Simulation summary

Within r2SCAN, Pb5Zn8S8 (P3m1) is found to have a solar absorptivity of a planar surface of 50 %, a visible light transmittance of a film 200 nm thick of 0.0 %, a median-to-maximum ratio of the plasma frequencies along the three principal axes of 1, a reflectance (555 nm) of 44 %, a localised surface plasmon Q factor (−ε1/ε2) for 555 nm light of 0.10 and a difference in reflectivity between polarization directions at a wavelength of 555 nm of 10 points. Within r²SCAN+rVV10, SnI2Cl4 (Pca2_1) is found to have a magnetization M of 0.00 Bohr magnetons per atom.